Q: What does a fit to the RPA's screening (on r2SCAN's bands) give for hexagonal aluminium phosphide in #185?
A: The inverse range of the screening is 1.02 Å⁻¹.

Q: What does a fit to the RPA's screening (on r2SCAN's bands) give for rhombohedral Ca₂Cd₂P₂Se in #166?
A: The inverse range of the screening is 1.24 Å⁻¹.

Q: What does a fit to the RPA's screening (on r2SCAN's bands) give for SrPbIn2Ge8N14 in P3?
A: The inverse range of the screening is 1.39 Å⁻¹.

Task: estimate the a fit to the RPA's screening (on r2SCAN's bands) result for Si2AsH4 in Fddd.
Answer: inverse range of the screening 0.93 Å⁻¹

Q: What does a fit to the RPA's screening (on r2SCAN's bands) give for orthorhombic lithium carbide in #71?
A: The inverse range of the screening is 1.27 Å⁻¹.

Q: What does a fit to the RPA's screening (on r2SCAN's bands) give for orthorhombic YInAl₂O₆ in #26?
A: The inverse range of the screening is 1.48 Å⁻¹.

Task: estimate the a fit to the RPA's screening (on r2SCAN's bands) result for monoclinic Na₃BN₂ in #14.
Answer: inverse range of the screening 1.22 Å⁻¹

Q: What does a fit to the RPA's screening (on r2SCAN's bands) give for cubic Ca₃BiI₃ in #221?
A: The inverse range of the screening is 1.13 Å⁻¹.

Q: What does a fit to the RPA's screening (on r2SCAN's bands) give for monoclinic aluminium tantalate in #12?
A: The inverse range of the screening is 1.40 Å⁻¹.

Task: estimate the a fit to the RPA's screening (on r2SCAN's bands) result for trigonal Dy₄Be₃Al₃As₉ in #164.
Answer: inverse range of the screening 1.20 Å⁻¹

Q: What does a fit to the RPA's screening (on r2SCAN's bands) give for cubic ordered In₁.₅Ga₀.₅O₃ in #206?
A: The inverse range of the screening is 1.41 Å⁻¹.

Q: What does a fit to the RPA's screening (on r2SCAN's bands) give for MgV2O6 in P-31m?
A: The inverse range of the screening is 1.40 Å⁻¹.

Q: What does a fit to the RPA's screening (on r2SCAN's bands) give for trigonal CsSnIO₆ in #149?
A: The inverse range of the screening is 1.31 Å⁻¹.

Task: estimate the a fit to the RPA's screening (on r2SCAN's bands) result for hexagonal AlTaN₂ in #186.
Answer: inverse range of the screening 1.44 Å⁻¹

Task: estimate the a fit to the RPA's screening (on r2SCAN's bands) result for ScIn3Se6 in R3.
Answer: inverse range of the screening 1.22 Å⁻¹

Task: estimate the a fit to the RPA's screening (on r2SCAN's bands) result for trigonal PbBAsO₅ in #144.
Answer: inverse range of the screening 1.35 Å⁻¹